Computed values

| Formula | Case | Functional | Remark | Energy of mixing from WMoS2Te2 and WMoSe2Te2 as such sheets [meV/atom] |
|---|---|---|---|---|
| W2Mo2Se3STe4 | sheet | Stillinger-Weber (force field) | - | 1.065 |
| WMoSeSTe2 | sheet | revPBE | doubtful: it includes the strain energy of another functional's geometry | -3.162 |